Calculated properties

[r²SCAN] Zn3FeTe4 (P-4m2): formation energy = -0.4 eV per atom
[r2SCAN+rVV10] hexagonal KNaSe (potassium sodium selenide) (P63/mmc): formation energy = -1.3 eV per atom